At the r2SCAN meta-GGA level, BaNiIrGe₂ (space group I-4m2, #119) shows a field gradient Vzz (Ba) of -9.97 ×10²¹ V/m², a field gradient's asymmetry (Ba) of 0.00, a quadrupole coupling size (Ba) of 56.9 MHz, a highest NQR line (Ba) of 28.4 MHz, a field gradient Vzz (Ni) of -0.74 ×10²¹ V/m² and a field gradient's asymmetry (Ni) of 0.00.

At the r2SCAN meta-GGA level, La₂FeZn₂Ge₄ (space group I4/mmm, #139) shows an elastic constant (C11) of 138 GPa, an elastic constant (C12) of 48.5 GPa, an elastic constant (C13) of 45.4 GPa, an elastic constant (C33) of 153 GPa, an elastic constant (C44) of 37.8 GPa and an elastic constant (C66) of 41.5 GPa.